* NiPdSi2(100) (Pmn2_1, no. 31), 10.2 Å thick film: GGA-PBE work function Φ 4.70 eV
* Cu3Sn(0001) (P6_3/mmc, no. 194), 8.5 Å thick film: MS2 (remark: doubtful: it includes the strain energy of another functional's geometry) surface energy per unit area 1.23 J m⁻²
* ordered Zr0.2Ti0.8N (C2/m, no. 12), neutral Zr-on-Ti antisite (Zr_{Ti}) (site 1 of 2), 30-atom host supercell, chemical potentials taken from the elemental phases: GGA-PBE (remark: doubtful: it includes the strain energy of another functional's geometry) E_f 0.41 eV
* ordered Ga0.5Al0.5As(11-20) (P3m1, no. 156), 10.0 Å thick film: HSEsol computed VBM–CBM gap 1.94 eV
* VTaTe4 (P2/m), sheet, 1 layer: HSEsol computed VBM–CBM gap 0.00 eV
* CGeSi2 (Cm, no. 8), As at the Ge position (As_{Ge}) (site 3 of 4), 1/8 substitution: GGA-PBE electronic DOS in a window of about ±0.4 eV centered on the Fermi energy 0.145 states/eV per atom
* CO6Si2 (C2, no. 5), neutral Si vacancy (V_{Si}), 36-atom host supercell, chemical potentials taken from the elemental phases: PBE+D3(BJ) (remark: doubtful: it includes the strain energy of another functional's geometry) E_f 13.66 eV
* Al2AsGaN2(100) (P2_1, no. 4), 15.5 Å thick film: GGA-PBE CBM depth below vacuum 3.82 eV